{"compound": "ScInN2", "space_group": "P-4m2", "method": "PET-MAD-S 1.6 (machine-learned potential)", "average volume per atom [Å3/atom]": 15}
{"compound": "Y2CSe", "space_group": "R-3m", "system": "(11-20) surface, 5.6 Å film", "method": "PBEsol", "work function [eV]": 3.1}
{"compound": "rhombohedral BeGeAs2 (11-20) surface", "space_group": "R3m", "system": "film thickness 5.7 Å", "method": "RPBE", "surface energy σ [J m⁻²]": 0.7}
{"compound": "rhombohedral tantalum vanadium tungsten oxide (TaVW2O11)", "space_group": "R3m", "method": "r2SCAN+rVV10", "remark": "doubtful", "mh* (harmonic average over directions) [m_0]": 2.591}
{"compound": "MgZn4S5", "space_group": "R3m", "method": "PBEsol", "computed minimum direct band gap [eV]": 2.033}
{"compound": "orthorhombic ordered Hf0.5Ti0.5Si (010) surface", "space_group": "Pmc2_1", "system": "film thickness 15.3 Å", "method": "PBEsol", "work function [eV]": 4.0}
{"compound": "orthorhombic In-Ga compound In2Ga (010) surface", "space_group": "Fmmm", "system": "film thickness 9.5 Å", "method": "PW91", "remark": "doubtful: it includes the strain energy of another functional's geometry", "surface energy σ [J m⁻²]": 0.3}
{"compound": "cubic yttrium rhodium carbide (YRh3C)", "space_group": "Pm-3m", "system": "neutral C vacancy, 40 atoms per supercell", "method": "PBE0", "remark": "doubtful", "net μ_spin per cell [μ_B]": 0.250, "maximum local spin moment [μ_B]": 0.007}
{"compound": "tetragonal ZnTl2GeSe4", "space_group": "I-42m", "method": "PBEsol", "E_f [eV per atom]": -0.4}
{"compound": "rhombohedral AlInNSb", "space_group": "R3m", "system": "neutral N vacancy, vs. pure elements, 28 atoms/cell", "method": "PBEsol", "remark": "doubtful: it includes the strain energy of another functional's geometry", "E_f [eV]": 0.2}
{"compound": "monoclinic Al3In5P7As", "space_group": "Cm", "system": "Pb substitutional on In (site 1 of 4), 20% Pb doping", "method": "PW91", "remark": "doubtful", "net μ_spin per cell [μ_B]": 0.251, "maximum local spin moment [μ_B]": 0.029}
{"compound": "Nb2CAs MAX phase", "system": "P substitutional on As, site fraction 1/8", "method": "r²SCAN", "near-Fermi-level density of states (DOS, window half-width ≈ 0.4 eV) [states/eV per atom]": 0.337}
{"compound": "rhombohedral GeSb2SeTe3", "space_group": "R3m", "method": "rev-vdW-DF2", "computed minimum direct band gap [eV]": 0.157}
{"compound": "rhombohedral cobalt nickel oxide (CoNiO3)", "space_group": "R-3", "system": "neutral Ni-on-Co antisite defect, 40 atoms per supercell", "method": "LDA", "near-Fermi-level density of states (DOS, window half-width ≈ 0.4 eV) [states/eV per atom]": 0.639, "spin polarization near the Fermi level [%]": 18.96, "net μ_spin per cell [μ_B]": 6.466, "maximum local spin moment [μ_B]": 0.692}
{"compound": "monoclinic ordered Hf0.5Zr0.5Br4", "space_group": "P2", "system": "Se substitutional on Br (site 2 of 4), site fraction 1/32", "method": "optB88-vdW", "net μ_spin per cell [μ_B]": 1, "maximum local spin moment [μ_B]": 0.780}
{"compound": "GeSi3", "space_group": "P2/m", "system": "neutral Si vacancy (next to 2 Ge and 2 Si), 32-atom cell", "method": "LDA", "remark": "doubtful: the moment doesn't fit the electron count, so bands are partly filled on this k-mesh", "net μ_spin per cell [μ_B]": 0.503, "maximum local spin moment [μ_B]": 0.229}